DFT results

Within rev-vdW-DF2, the surface reaction CHCO_ads → CHC_ads + O_ads on Ru(0001) with 11.8 × 10¹⁴ cm⁻² of preadsorbed O (A = 1.02 nm²) (remark: this method missed its lab check on clean surfaces' barriers) is found to have a reverse activation energy relative to the separately adsorbed products of 1.73 eV and a coverage-induced shift of the transition-state energy from its clean-surface value, both relative to the gas phase of 2.59 eV.
the reaction BH3* → BH2* + H* on Mo(110) precovered with 10.7 O per nm² (1.12 nm² cell) was studied in rev-vdW-DF2 (remark: this method missed its lab check on clean surfaces' barriers; the layer rearranges into a higher form than its reference, and a lower one may exist; the layer rearranges into a lower form than its reference; the layer has a lower arrangement that the search missed; the barrier may be far too high, as the path may not begin at the reactant's lowest pose; the barrier may be too low, as DFT didn't follow the whole path), where its reverse activation energy relative to the separately adsorbed products equals 1.11 eV.